Calculated properties

compound & symmetry & functional & result \\
\hline
FeLi$_4$As$_2$ & Pma2, orthorhombic & r²SCAN & mass density 3.58 g/cm3; formation energy with respect to competing phases 64 meV/atom; cohesive energy E$_c$ 3.00 eV atom⁻¹ \\
Si5B2O13 & P1 & r2SCAN, of the electrons alone, at long wavelengths & birefringence magnitude 0.036; n 1.501 \\
Pt$_4$OsTaSi & P4/mmm, tetragonal & r²SCAN & formation energy from the elements -0.64 eV atom⁻¹ \\
CuZr$_2$ & I4/mcm, tetragonal & linear response in r2SCAN & EPC constant λ calculated with r2SCAN 1.48 \\